Simulation summary

crystal  space group  functional  shear modulus of elasticity [GPa]  elastic modulus [GPa]  Poisson's ratio σ  D_calc [g/cm3]  bulk modulus −V(∂P/∂V) [GPa]  elastic anisotropy (universal index)
LaRb3As2O6  P-3m1  r2SCAN  23.3  58.5  0.25  4.44  36.1  1.5